First-principles data

1. CaNiOS (Cmc2<sub>1</sub>): TASK density of states N(E) averaged over approximately E<sub>F</sub> ± 0.4 eV 0.802 states/eV per atom
2. V<sub>2</sub>Co (I4/mcm): r²SCAN density of states N(E) averaged over approximately E<sub>F</sub> ± 0.4 eV 1.094 states/eV per atom